Simulation summary

[r²SCAN] TiMo5 in P4/mmm (remark: doubtful: the k-mesh, or the interpolation on it, may be too coarse): DOS within ~0.2 eV of EF = 0.483 states/eV per atom
[r²SCAN] InBBi2 in R3m, constrained to the InBSb2 lattice: DOS within ~0.2 eV of EF = 0.226 states/eV per atom, average electron speed at the Fermi level = 5.278 10⁵ m/s
[GGA-PBEsol] PdNi3GeSi3 in Pm, +2% (100) biaxial strain, out-of-plane dimension fixed: DOS within ~0.2 eV of EF = 0.294 states/eV per atom, strain energy = 11.46 meV per atom, average in-plane stress (tensile positive) = 6.774 GPa
[GGA-PBE] AgMnO2 in P63/mmc: DOS within ~0.2 eV of EF = 0.455 states/eV per atom, DOS spin polarization near EF = 89.86 %, highest spin magnetic moment among all atomic sites = 3.324 μ_B
[optB88-vdW] Ti2CS2 in I4/mmm, +0.5% biaxial strain in the (001) plane (remark: doubtful): DOS within ~0.2 eV of EF = 0.260 states/eV per atom
[DFT-LDA] Cr6Cu2CN in Fm-3m, +3.6% (111) biaxial strain, out-of-plane dimension fixed: DOS within ~0.2 eV of EF = 1.459 states/eV per atom
[TPSS] TiMoN in P3m1: DOS within ~0.2 eV of EF = 0.426 states/eV per atom, average electron speed at the Fermi level = 4.825 10⁵ m/s
[WC] VNbC2 in P-6m2, at a pressure of 5 GPa: DOS within ~0.2 eV of EF = 0.819 states/eV per atom, average electron speed at the Fermi level = 2.861 10⁵ m/s, DOS spin polarization near EF = 0.88 %, highest spin magnetic moment among all atomic sites = 0.397 μ_B
[AM05] GaAlNAs in P3m1, uniaxially strained by -1.5% along [0001]: DOS within ~0.2 eV of EF = 0.101 states/eV per atom
[r2SCAN+rVV10] ordered W0.5Mo0.5S2 in P2/m: DOS within ~0.2 eV of EF = 0.327 states/eV per atom
[r²SCAN] TaSi4C3Ge2 in P3m1, at 1 GPa: DOS within ~0.2 eV of EF = 0.272 states/eV per atom
[WC] SnSi2 in Imma: DOS within ~0.2 eV of EF = 0.134 states/eV per atom
[r²SCAN] CsCl-type AuZn: DOS within ~0.2 eV of EF = 0.227 states/eV per atom
[GGA-PBE] Li4CaHgSn2 in R-3m: DOS within ~0.2 eV of EF = 0.359 states/eV per atom
[GGA-PBE] PtPdSi2 in P21/m: DOS within ~0.2 eV of EF = 0.250 states/eV per atom
[GGA-PBE] In2BiBr in Imm2, (001) plane strained biaxially by +1.5%: DOS within ~0.2 eV of EF = 0.328 states/eV per atom, average electron speed at the Fermi level = 6.459 10⁵ m/s
[r²SCAN] ZrTa4C5 in C2/m: DOS within ~0.2 eV of EF = 0.266 states/eV per atom
[PBE+D3(BJ)] TiNbS4 in P3m1: DOS within ~0.2 eV of EF = 0.404 states/eV per atom
[GGA-PBEsol] TaVN2 in Amm2, +1.6% biaxial strain in the (001) plane: DOS within ~0.2 eV of EF = 0.101 states/eV per atom
[GGA-PBE] ordered Zr0.5Ti0.5Si2 in F222, +1.6% (010) biaxial strain, out-of-plane dimension fixed: DOS within ~0.2 eV of EF = 0.367 states/eV per atom, strain energy = 9.740 meV per atom, average in-plane stress (tensile positive) = 6.026 GPa
[revTPSS] ordered CdSe0.2Te0.8 in I4/mmm: DOS within ~0.2 eV of EF = 0.404 states/eV per atom
[vdW-DF-cx] Ru3Ir in P-3m1: DOS within ~0.2 eV of EF = 0.835 states/eV per atom
[DFT-LDA] NaLaVO4 in I4mm, +3.6% [001]/[100] shear strain: DOS within ~0.2 eV of EF = 0.503 states/eV per atom, DOS spin polarization near EF = 83.55 %, highest spin magnetic moment among all atomic sites = 0.648 μ_B
[GGA-PBE] HfWN2 in P-6m2: DOS within ~0.2 eV of EF = 0.316 states/eV per atom, average electron speed at the Fermi level = 2.813 10⁵ m/s